SiCl3I adsorbed on Ni/Si-terminated NiSi(111) was studied in rev-vdW-DF2, where its Cl–Si bond length in the adsorbate equals 2.04 angstrom and its Si–I bond length in the adsorbate equals 2.47 angstrom.

Within rev-vdW-DF2, SiHCl3 adsorbed on Cu(111) is found to have a Cl–Si bond length in the adsorbate of 2.05 angstrom and a Si–H bond length in the adsorbate of 1.48 angstrom.